Compound; Space group; System; measured; Functional; Result
ZnCdTe2; P-4m2; -; -; PBEsol; "elastic stiffness c13 38.18 GPa; elastic stiffness c33 61.72 GPa; elastic stiffness c44 24.28 GPa; isotropic Poisson ratio (VRH) 0.325; isotropic aggregate V_P 3.468 km/s; speed of sound (shear waves, polycrystal) 1.764 km/s"
GaAl2P2As; I-4m2; -; -; PBEsol; "elastic stiffness c13 59.96 GPa; elastic stiffness c33 122.9 GPa; elastic stiffness c44 57.81 GPa; isotropic Poisson ratio (VRH) 0.264; H_V (empirical estimate) 6.854 GPa; isotropic aggregate V_P 6.439 km/s"
InBPSb; R3m, no. 160; -; -; PBEsol; "elastic stiffness c13 36.59 GPa; elastic stiffness c33 184.8 GPa; elastic stiffness c44 37.20 GPa; isotropic Poisson ratio (VRH) 0.249; H_V (empirical estimate) 7.020 GPa; isotropic aggregate V_P 5.083 km/s"
GaBNP; P3m1; -1.5% biaxial strain in the (0001) plane; -; PBEsol; "elastic stiffness c13 58.34 GPa; elastic stiffness c33 463.3 GPa; elastic stiffness c44 85.19 GPa; strain energy 7.403 meV atom⁻¹; avg. in-plane stress (+ = tension) -6.724 GPa; isotropic Poisson ratio (VRH) 0.227"
TaVC2; R3m, no. 160; -; -; PBEsol; "elastic stiffness c13 163.4 GPa; elastic stiffness c33 334.5 GPa; elastic stiffness c44 64.71 GPa; Drude ħω_p (rms average over x, y and z) 4.225 eV; bare in-plane plasma frequency ω_p,ab 4.422 eV; bare c-axis plasma frequency ω_p,c 3.800 eV"
ordered Sc0.25Ga0.5Al0.25N; P-4m2, no. 115; -; -; PBEsol; "elastic stiffness c13 143.5 GPa; elastic stiffness c33 243.1 GPa; elastic stiffness c44 75.07 GPa; isotropic Poisson ratio (VRH) 0.325; isotropic aggregate V_P 7.601 km/s; speed of sound (shear waves, polycrystal) 3.873 km/s"
hcp elemental magnesium; P6_3/mmc, no. 194; -; C13 21.7 GPa, C33 61.7 GPa (hcp, single crystal, 298 K), C44 16.4 GPa (single crystal, 298 K); r²SCAN; "elastic stiffness c13 21.39 GPa; elastic stiffness c33 75.35 GPa; elastic stiffness c44 22.00 GPa; Drude ħω_p (rms average over x, y and z) 7.377 eV; bare in-plane plasma frequency ω_p,ab 7.162 eV; bare c-axis plasma frequency ω_p,c 7.789 eV"
Ru3Cu; P-6m2, no. 187; -; -; PBEsol; "elastic stiffness c13 159.4 GPa; elastic stiffness c33 469.0 GPa; elastic stiffness c44 98.60 GPa; Drude ħω_p (rms average over x, y and z) 6.646 eV; bare in-plane plasma frequency ω_p,ab 7.253 eV; bare c-axis plasma frequency ω_p,c 5.223 eV"